C6H4MoN6O8Zn2 (I-42m, No. 121) / r2SCAN+rVV10 / effective mass of conduction electrons within the a–b plane 22 m_0 / me* along c 24 m_0
SrMg2Ni9 (R-3m, No. 166) / r²SCAN / Sr magnetic moment -0.03 μ_B
GeNb2O6 (Cc, No. 9) / r²SCAN / effective hole mass along a direction tilted 40° from the normal to the b–c plane 0.92 m_0 / effective hole mass along a direction tilted 40° from the c axis 3.7 m_0 / effective hole mass parallel to b 8.6 m_0
HfCuZn (Immm, No. 71) / r²SCAN / calculated band gap Eg 0.00 eV
KNaGeO3 (Pna2_1, No. 33) / r2SCAN shifted to the HSE06 gap / E_onset (direct absorption, α = 1/μm) 5.35 eV / calculated absorption onset relative to the band gap 0.34 eV / E_onset (direct absorption, α = 10/μm) 6.13 eV / absorption coefficient at 589 nm from direct transitions 0.00 per μm / maximum theoretical PV efficiency for a 0.5-micrometer-thick absorber (direct absorption only) 0.0 %
DyNiB4 (I4/mmm, No. 139) / r²SCAN / unscreened plasma frequency 2.79 eV / r.m.s. Fermi speed 3.26 ×10⁵ m/s / ρ·λ 22.7 ×10⁻¹⁶ Ω m² / minimum plasma frequency 2.75 eV / plasma frequency along the direction where it is highest 2.86 eV / best-axis ρλ 21.5 ×10⁻¹⁶ Ω m²
La4Al3O10 (I4/mmm, No. 139) / r²SCAN / interband contribution to ε2 at 3 eV 0.89 / interband contribution to ε2 at 5 eV 0.57
LaIrAs (P6_3/mmc, No. 194) / r²SCAN / La 5d partial density of states at the Fermi level per eV per La atom 0.53 / La 4f partial density of states at the Fermi level per eV per La atom 0.13 / Ir 5d partial density of states at the Fermi level per eV per Ir atom 1.32 / As 4s partial density of states at the Fermi level per eV per As atom 0.026 / As 4p partial density of states at the Fermi level per eV per As atom 0.77
Li3Y2AcS6 (C2/m, No. 12) / r²SCAN / main component Vzz of the EFG tensor at Y 0.92 ×10²¹ V/m² / quadrupole asymmetry parameter for yttrium 0.10 / main component Vzz of the EFG tensor at Ac 13.4 ×10²¹ V/m² / quadrupole asymmetry parameter for actinium 0.04
PbHg2ZnF8 (P2/m, No. 10) / r2SCAN shifted to the HSE06 gap / principal refractive index at 589 nm (26° from a) 1.76 / refractive index at 589 nm for light polarized along b 1.80 / refractive index (589 nm, 24° from c) 1.80
Ce3ZnAlS7 (P6_3, No. 173) / r²SCAN / main component Vzz of the EFG tensor at Zn 16.1 ×10²¹ V/m² / quadrupole asymmetry parameter for zinc 0.00 / magnitude of the Zn quadrupole coupling constant 47.6 MHz / highest-frequency Zn NQR line 14.3 MHz / main component Vzz of the EFG tensor at Al -0.37 ×10²¹ V/m² / quadrupole asymmetry parameter for aluminum 0.00
ScZrPd (P4mm) / r²SCAN / n(Sc 3d) per atom summed over filled states 1.7 / Sc 3d-band center vs. EF (occupied states) -2.03 eV / n(Zr 4d) per atom summed over filled states 3.1 / Zr 4d-band center vs. EF (occupied states) -1.44 eV / n(Pd 4d) per atom summed over filled states 9.3 / Pd 4d-band center vs. EF (occupied states) -3.69 eV
Rb2Y2ZrS6 (C2/m, No. 12) / r2SCAN+rVV10 shifted to the HSE06 gap / E_onset (direct absorption, α = 1/μm) 3.50 eV / calculated absorption onset relative to the band gap 0.65 eV / E_onset (direct absorption, α = 10/μm) 3.61 eV / absorption coefficient at 589 nm from direct transitions 0.00 per μm / maximum theoretical PV efficiency for a 0.5-micrometer-thick absorber (direct absorption only) 1.1 %
MAX-phase Ti2GaN / r²SCAN / bulk modulus 171 GPa; vs measured: bulk modulus = 189 GPa (hexagonal, fit to compression data up to about 50 GPa)
Zr10AlSnSb4 (I422, No. 97) / r²SCAN / interband contribution to ε2 at 3 eV 12 / interband contribution to ε2 at 5 eV 9.6
VCr5Ir6 (Immm, No. 71) / r²SCAN / n(V 3d) per atom summed over filled states 3.8 / V 3d-band center vs. EF (occupied states) -2.54 eV / n(Cr 3d) per atom summed over filled states 5.0 / Cr 3d-band center vs. EF (occupied states) -2.08 eV / n(Ir 5d) per atom summed over filled states 7.9 / Ir 5d-band center vs. EF (occupied states) -3.32 eV